[LDA] ordered Ga0.8Al0.2As in No. 119: lowest optical phonon at the zone centre (negative if imaginary) = 59.79 cm⁻¹
[SevenNet-l3i5 (machine-learned potential)] Sr2SbF in No. 123: lowest optical phonon at the zone centre (negative if imaginary) = 55.85 cm⁻¹